Computed values

* Na3Ag3Sb2 [No. 166]: r²SCAN+rVV10 volume 25.3 Å³ per atom
* Cu3AsTe4 [No. 121]: r2SCAN volume 26.5 Å³ per atom